PBEsol+SOC gives Li8Pb3 [R-3m] a ħω_p of 3.8 eV, a root mean square electron velocity on the Fermi surface of 0.69 ×10⁶ m/s, an ω_log of 12 meV, a root-mean-square phonon energy ħω_2 weighted by electron–phonon coupling of 22 meV, an EPC constant λ × second moment of the phonon energy ⟨ω²⟩ of 170 meV² and a λ-weighted median phonon energy of 7.6 meV.
r2SCAN gives C49 HfSi2 a percent change in lattice parameter a per 1% change in volume of 0.28, a Δb/b (%) per 1% ΔV/V of 0.49 and a Δc/c0 in percent at a ΔV/V0 of 1% of 0.22.
r2SCAN+rVV10 gives rhombohedral Bi2SSe2 [R3m] (300 K) a frequency below which phonons contribute 50% of κL in 100 nm grains of 36 1/cm and a frequency below which phonons contribute 90% of κL in 100 nm grains of 108 1/cm.
r2SCAN+rVV10 gives trigonal BaS3Sr2 [P-3m1] an avg. on-site spring constant k of Ba of 83 N/m, an avg. on-site spring constant k of Sr of 81 N/m and an avg. on-site spring constant k of S of 74 N/m.
r2SCAN gives hexagonal Ba3MgO9Sb2 [P6_3/mmc] (600 K) a phonon frequency at which cumulative κ_lat reaches 50% of the total of 62 1/cm and a phonon frequency at which cumulative κ_lat reaches 90% of the total of 285 1/cm.
r2SCAN gives tetragonal AuBa2InO4 [P4/mmm] a static relative permittivity of 19.
r2SCAN+rVV10 gives trigonal Bi2S6Sr5Te2 [P-3m1] (300 K) a median mean free path (MFP) of heat-conducting phonons of 21 nm, a thermal-conductivity-weighted median phonon group velocity of 1.7 km s⁻¹ and a κ-weighted median phonon relaxation time of 13 ps.
HSE06+SOC gives n-type carriers in tetragonal Al2BiSe4 [P4/nnc] a Seebeck coefficient (1e+18 cm⁻³ doping, 600 K) of -693 μV/K, a Seebeck coefficient (1e+19 cm⁻³ doping, 600 K) of -495 μV/K, a Seebeck coefficient (1e+20 cm⁻³ doping, 600 K) of -295 μV/K and a Seebeck coefficient (1e+21 cm⁻³ doping, 600 K) of -85 μV/K.
r2SCAN+rVV10 gives triclinic InPSSe3 [P1] (300 K) a frequency below which phonons contribute 50% of κL in 100 nm grains of 36 1/cm and a frequency below which phonons contribute 90% of κL in 100 nm grains of 63 1/cm.
r2SCAN predicts that Ta2NiRuSn2 [I-42d] has an upper limit of the phonon spectrum of 277 1/cm, a maximum longitudinal phonon frequency at the Gamma point of 277 1/cm, a mean vibrational frequency of 169 1/cm, a Debye temperature from the mean phonon frequency of 325 K, a largest frequency gap in the phonon band structure of 10 1/cm and a zero-point energy (ZPE) of 31.5 meV per atom.
r2SCAN and HSE06 predicts that Lu2MnS4 [Fd-3m] has an electronic dielectric constant of 5.30, an ionic dielectric constant of 6.83, a refractive index n of 2.30, a birefringence Δn of 0.000, a sub-bandgap reflectance of 0.155 and an electronic polarizability volume of 22.7 Å³ per formula unit.
r2SCAN+SOC gives NaCl-type PTb (remark: The undoped crystal's own electrons and holes change the coefficient by 10 μV/K or more up to 10²⁰ per cm³ at 300 K, up to 10²¹ at 600 K and up to 10²¹ at 900 K, and the second set's often at heavier doping and lower temperature too. Those values, of which some even have their sign reversed, hang on the overlap, and on giving electrons and holes the same relaxation time. r2SCAN can close a real gap. In the DFT code and without spin-orbit coupling, HSE06 gives these bands no gap) an intrinsic Seebeck coefficient at room temperature of -4 μV/K, an intrinsic Seebeck coefficient at 600 K of -8 μV/K and an intrinsic Seebeck coefficient at 900 K of -12 μV/K.